Calculated properties

beta-carborundum, nitrogen interstitial by DFT-HSE06 => distance from the N atom to its nearest neighbour, C (charge +2) 1.27 Å, distance from the N atom to its nearest neighbour, C (charge +1) 1.33 Å, distance from the N atom to its nearest neighbour, C (charge 0) 1.38 Å, distance from the N atom to its nearest neighbour, C (charge -1) 1.41 Å